Compound	Space group	System	Theory	Result	observed
hexagonal TaHfVN3	P-6, hexagonal	-	LDA	density of states within about 0.2 eV of the Fermi level 0.349 states/eV per atom	-
cubic Pt2AgSn	Fm-3m, cubic	-	r²SCAN	density of states within about 0.2 eV of the Fermi level 0.378 states/eV per atom; mean Fermi velocity 9.902 10⁵ m/s; Drude plasma energy (mean over directions) 7.878 eV; resistivity times mean free path, ρλ (mean over directions) 8.256 10⁻¹⁶ Ω m²	-
rhombohedral Sc3As2	R-3m, rhombohedral	-	PBEsol	density of states within about 0.2 eV of the Fermi level 0.831 states/eV per atom; shear modulus (Hill average) 27.67 GPa; Young's modulus (Hill average) 72.89 GPa; elastic constant C11 122.5 GPa; elastic constant C12 35.30 GPa; elastic constant C13 41.70 GPa	-
hexagonal TiSe2	P63mc, hexagonal	-	LDA	density of states within about 0.2 eV of the Fermi level 0.363 states/eV per atom	-
monoclinic Sc4PAsBi2	P2/m, monoclinic	under 1.5 GPa	LDA	density of states within about 0.2 eV of the Fermi level 0.293 states/eV per atom	-
tetragonal BaFeRhP2	I-4m2, tetragonal	uniaxial [001] strain of +1%	LDA	density of states within about 0.2 eV of the Fermi level 0.455 states/eV per atom	-
rhombohedral La2RhSe	R-3m, rhombohedral	-	SOGGA	density of states within about 0.2 eV of the Fermi level 0.548 states/eV per atom; mean Fermi velocity 4.557 10⁵ m/s	-
CoPd3	P4/mmm	+2% biaxial strain in the (001) plane, other dimensions held	PBEsol	density of states within about 0.2 eV of the Fermi level 1.080 states/eV per atom; mean Fermi velocity 3.335 10⁵ m/s; spin polarisation near the Fermi level -58.99 %; largest spin moment on one atom 2.111 μB; mean in-plane stress, positive in tension 7.827 GPa	unstrained CoPd3 (phase not stated): ordered moment = 1.92 μB (for Co, neutron diffraction)